First-principles data

Ru4Ge3C [R3] by PBE -> V/N 14.1 Å³/atom
triclinic As7 Ga5 In2 [#1] by r2SCAN -> computed Eg^dir 0.511 eV
rhombohedral Cd1 Ge1 O6 Si1 Zn1 [#146], +3% strain along [0001], no Poisson relaxation by PBEsol -> electron effective mass 0.25 m_e
Bi2 Sb2 Se1 Te5, nanosheet, uniaxial Δa/a0 = +0.75%, with a the shortest lattice vector by PBEsol -> EA 4.56 eV